Calculated properties

compound & symmetry & case & theory & result \\
\hline
TaNiCuZn & F$\bar{4}$3m & - & GGA-PBEsol & lowest optical phonon at the zone centre (negative if imaginary) 164.2 cm⁻¹; electron-phonon coupling constant λ 0.307; electrons' mean free path at 300 K 5.662 nm \\
Ir$_{5}$Pt$_{3}$ & P4/mmm & under 2.5 GPa & r²SCAN+SOC & density of states within about 0.2 eV of the Fermi level 1.225 states/eV per atom \\
Sc$_{6}$Bi$_{2}$SbS$_{3}$ & C2/m & ε_[010] = +0.8%, uniaxial & r²SCAN & longest distance from Sb to its first shell of neighbours 2.917 Å; mean transverse strain -0.203 % \\
Hf3TaO & Pm-3m & +3% uniaxial strain along [110] & r²SCAN & lowest optical phonon at the zone centre (negative if imaginary) 102.2 cm⁻¹ \\
TiAu$_{4}$ & I4/m & biaxially strained by +2.4% in the (110) plane & r²SCAN & lowest optical phonon at the zone centre (negative if imaginary) 63.48 cm⁻¹ \\
Y$_{2}$RuZn$_{2}$ & I4/mmm & constrained to the Sc$_{2}$RuZn$_{2}$ lattice & HSE & theoretical band gap 0.00 eV \\
BaMg$_{2}$InGa & I4mm & - & PET-MAD-S 1.6 (machine-learned potential) & lowest optical phonon at the zone centre (negative if imaginary) 73.36 cm⁻¹ \\
Sc$_{2}$GeSe & P6$_{3}$/mmc & - & GGA-PBEsol & formation energy -1.29 eV/atom \\
ZnAu$_{2}$SiS$_{4}$ & Pmn2$_{1}$ & - & r²SCAN & formation energy -0.45 eV/atom \\
ordered Pd$_{2}$In$_{0.5}$Ga$_{0.5}$Al$_{2}$ & C2/m & - & optPBE-vdW & volume 17.3 Å³/atom \\
Ga$_{2}$STe$_{2}$ & Cm & - & GGA-PBEsol & volume 28.0 Å³/atom \\
LuZn2SbSO5 & P1 & - & r²SCAN+D3(BJ) & mean electron effective mass 0.28 m_e \\